Computed values

V-doped ZnO (P63mc, 6.25% of Zn sites substituted, 2.6×10²¹ cm⁻³), non-SOC calculation, ordered array of neutral impurities, host at its undoped r2SCAN lattice constants by TASK on r2SCAN geometries (remark: not checked against measurements; dopant states pin the Fermi level, so the carrier count is an estimate) → theoretical band centre of the majority-spin V d impurity band in the band gap above the VBM 1.95 eV, theoretical bottom edge of the V d level (majority spin) in the gap relative to the VBM 1.89 eV, theoretical upper edge of the majority-spin V d in-gap level relative to the VBM 2.04 eV, occupation of the majority-spin V d level in the band gap 100 %, V-projected weight of the spin-majority V d gap state 83 %